First-principles data

Task: estimate the PET-OMat-S (machine-learned potential) result for Cu2ZnSnS2Te2 (Fmm2, no. 42) (under 8 GPa pressure).
Answer: volume 22.0 Å³ per atom